Computed values

In the lab, HfO2 (P21/c) shows a formation enthalpy of -1113 kJ/mol (monoclinic, 298 K). According to PBEsol, monoclinic HfO2 has a formation energy of -3.67 eV per atom.
At the r2SCAN level, Ta4FeS8 [F-43m] (remark: doubtful: it includes the strain energy of another functional's geometry) shows a formation energy of -1.07 eV per atom.
According to PBEsol, LuTiAl2O6 [P4/mmm] has a formation energy of -2.78 eV per atom.
At the LDA level, BaSnZrNbO6 [P4mm] shows a formation energy of -3.05 eV per atom.